[HSE] K3Sc3PaS8 (R-3m): theoretical least direct gap = 1.43 eV
[r²SCAN] Hf5CuPb3 (P6_3/mcm): interband ε2 (3 eV) = 16, interband ε2 (5 eV) = 14
[r2SCAN+rVV10] C10H4O2S2 (P2_1/c): gap slope with pressure = -196 meV/GPa, theoretical gap slope with log volume = 2.97 eV, theoretical least direct gap slope with log volume = 1.80 eV, hydrostatic bulk modulus = 15.2 GPa
[HSE] Cs3KRe2O8 (C2/m): theoretical least direct gap = 2.24 eV
[r2SCAN+rVV10 shifted to the HSE06 gap] C14H28MnN6O4S2 (P-1): onset of direct absorption at 1 per μm = 5.84 eV, theoretical onset above band gap = 1.03 eV, onset of direct absorption at 10 per μm = 6.01 eV, direct absorption at 589 nm = 0.00 per μm, efficiency of an ideal solar cell 0.5 μm thick by direct absorption = 0.0 %
[HSE] C16H11Cl2NO4 (P-1): theoretical band gap = 3.69 eV
[r²SCAN] ZrAu6In (Pmm2): mean Bader basin volume (Zr) = 13.0 Å³, mean Bader basin volume (Au) = 19.7 Å³, mean Bader basin volume (In) = 15.1 Å³
[r²SCAN] K2VPN4 (I-4): nearest neighbours (P–N) = 1.63 Å, nearest neighbours (V–N) = 1.79 Å, nearest neighbours (K–N) = 2.91 Å
[r2SCAN+rVV10] Tl3Sc2PuSe6 (C2/m): nearest neighbours (Sc–Se) = 2.73 Å, nearest neighbours (Pu–Se) = 2.88 Å, nearest neighbours (Tl–Se) = 3.20 Å
[r²SCAN] Ni7Ge4 (Imm2): bulk modulus = 179 GPa
[r2SCAN+rVV10] SrCaMgSbP (Cmc2_1): elastic constant (C11) = 98.9 GPa, elastic constant (C12) = 32.0 GPa, elastic constant (C13) = 30.3 GPa, elastic constant (C22) = 70.4 GPa, elastic constant (C23) = 24.1 GPa, elastic constant (C33) = 64.9 GPa
[r2SCAN+rVV10] NaLiWS4 (Cmcm): field gradient Vzz (Na) = -0.30 ×10²¹ V/m², field gradient's asymmetry (Na) = 0.61, quadrupole coupling size (Na) = 0.751 MHz, highest NQR line (Na) = 0.399 MHz, field gradient Vzz (Li) = 0.027 ×10²¹ V/m², field gradient's asymmetry (Li) = 0.85
[r²SCAN] VNiPd6 (P4/mmm): mean Bader basin volume (V) = 9.9 Å³, mean Bader basin volume (Ni) = 11.4 Å³, mean Bader basin volume (Pd) = 15.5 Å³
[r²SCAN] Ba2CaWO6 (Fm-3m): gap slope with pressure = 13.0 meV/GPa, theoretical gap slope with log volume = -1.62 eV, theoretical least direct gap slope with log volume = -1.67 eV, hydrostatic bulk modulus = 125 GPa
[r²SCAN] CaLaIrO6 (P-31c): states at the Fermi level = 0.49 per eV per atom
[HSE] β-K2SO4-type Tl2SeO4: theoretical band gap = 4.56 eV
[r2SCAN+U] Magnéli phase V5O9 (P-1): interband ε2 (3 eV) = 1.6, interband ε2 (5 eV) = 5.7
[r²SCAN] Mg3AuIn (Pm-3m): colour CIELAB (L*) = 90, colour CIELAB (a*) = 3, colour CIELAB (b*) = 3, colour CIELAB (C*) = 4
[r2SCAN+rVV10] Rb2RuBr2Cl4 (I4/mmm): energy above hull = 3 meV/atom, cohesive energy = 3.28 eV/atom, density = 3.80 g/cm³
[r²SCAN] La5MgIn3 (P6_3/mcm): theoretical band gap = 0.00 eV
[r²SCAN] Fe2RhAu (P4/mmm): interband ε2 (3 eV) = 17, interband ε2 (5 eV) = 5.5
[r²SCAN] Zr2ON2 (P1): energy above hull = 0.0 meV/atom, cohesive energy = 7.16 eV/atom, density = 5.76 g/cm³
[r2SCAN+rVV10] C22H27Cl2NPb (C2): mean Bader basin volume (N) = 7.3 Å³, mean Bader basin volume (H) = 6.4 Å³, mean Bader basin volume (Pb) = 21.2 Å³, mean Bader basin volume (C) = 11.3 Å³, mean Bader basin volume (Cl) = 34.3 Å³
[r²SCAN] LaYCu4Sn4 (P4mm): formation energy = -0.43 eV per atom